r2SCAN+rVV10 gives tetragonal Sr4PtBO3N (No. 129) a bulk modulus B of 109 GPa. r2SCAN+rVV10 gives orthorhombic CsCuTiTe3 (No. 63) a bulk modulus B of 31 GPa. DFT (r2SCAN) predicts that monoclinic Ta2TeO8 (No. 14) has a bulk modulus B of 126 GPa. r2SCAN+rVV10 gives Th2HfO6 (Immm) a bulk modulus B of 221 GPa.